According to CHGNet 0.3.0 (machine-learned potential), CsInI₃ (#148) (+1.5% isotropic strain within the (0001) plane) has an energy relative to the unstrained cell of 0.572 meV/atom and a mean in-plane stress, positive in tension of 0.127 GPa.
According to WC, HfCrAu₆ (#123) (remark: not the ground state) has a net moment of 0.59 μB per atom.
According to r2SCAN meta-GGA, ZrTeF₂ (#59) (with the lattice vectors of ThTeF₂) has a median energy of the optical transitions of 2.477 eV.
At the PET-OMAD-S (machine-learned potential) level, CaY3Ga8 (R3m) shows a bulk modulus of 68 GPa.
According to BEEF-vdW, PtNi₄ (#71) has a net moment of 0.58 μB per atom.
At the DFT-LDA level, Nb₂W₂CN₂ (#1) shows a density of states within about 0.4 eV of the Fermi level of 0.348 states/eV per atom.
According to r2SCAN meta-GGA, TaW₂Al (#225) has a theoretical band gap of 0.00 eV.
According to SevenNet-l3i5 (machine-learned potential), Ba₄Hf₃SnO₁₂ (#123) has a bulk modulus of 153 GPa.
According to GAM, SrNiMnGe₂ (#119) (-1.5% isotropic strain within the (110) plane) (remark: doubtful) has an energy relative to the unstrained cell of 4.002 meV/atom and a mean in-plane stress, positive in tension of -1.882 GPa.
At the DFT (PBEsol) level, LiNi₄Sb₂ (#166) shows a density of states within about 0.2 eV of the Fermi level of 0.778 states/eV per atom.
At the DFT (PBEsol) level, SnMgSe2 (Pmc21) shows an energy of formation of -0.71 eV per atom.
At the HSE06 hybrid DFT level, YPdAl₅ (#123) shows an energy of formation of -0.61 eV per atom.
According to DFT (PBEsol), SrMoO3 (Imma) (+1.5% uniaxial strain along [001], other dimensions held) has a mean distance to the nearest neighbour of 2.142 Å, a shortest distance from Mo to its first shell of neighbours of 1.976 Å and a longest distance from Mo to its first shell of neighbours of 1.990 Å.
According to r2SCAN meta-GGA, Ru3CoCu6Al2 (Cm) (remark: doubtful) has a volume of 12.4 Å³ per atom.
At the WC level, Mg₅Zr₄ (#139) (-1% isotropic strain within the (110) plane) shows a theoretical band gap of 0.00 eV.
According to SevenNet-0 (machine-learned potential), BeMnTe2 (I-42d) has a volume of 27.5 Å³ per atom.
At the M11 level, CaMg₅Se₆ (#12) shows a theoretical smallest direct gap of 8.099 eV.
According to HSE06 hybrid DFT, Mg₂LaSbO₆ (#146) has a volume of 12.1 Å³ per atom.
According to PET-OMat-S (machine-learned potential), CuAgSn (#166) has an elastic constant C44 of 11.44 GPa, a Poisson's ratio (Hill average) of 0.375, a longitudinal speed of sound in a polycrystal of 3.553 km/s, a transverse speed of sound in a polycrystal of 1.591 km/s and an elastic Debye temperature of 197.4 K.
According to HISS, Fe4Pt3Mn (Pmmm) has a volume of 14.7 Å³ per atom.
According to r2SCAN meta-GGA, Ca₄O₃ (#166) (under 4 GPa) has a lattice constant a of 3.406 Å, a lattice constant c of 33.85 Å, a density of 3.050 g/cm³, a mean distance to the nearest neighbour of 2.392 Å and a mean distance from the Ca site to its first shell of neighbours of 2.394 Å.
According to MACE-MPA-0 (machine-learned potential), Cu₂CoSiSe₄ (#31) (remark: not the ground state) has a lowest optical phonon at the zone centre (negative if imaginary) of 46.57 cm⁻¹.
At the r2SCAN meta-GGA level, ordered FeSi₄As₁.₅P₂.₅ (#1) (P1 ordering, 53% unlike pairs) shows an energy of formation of -0.20 eV per atom.
According to MS2, a freestanding sheet of GeBiSbSe₄ (remark: doubtful) has an electron affinity of 5.59 eV.